Calculated properties

- ordered In0.4Ga0.6Sb (P1, No. 1), neutral Sb vacancy (V_Sb) (site 2 of 5), 30-atom supercell, referenced to the pure elements: PET-OMat-S (machine-learned potential) defect formation enthalpy ΔHf 1.75 eV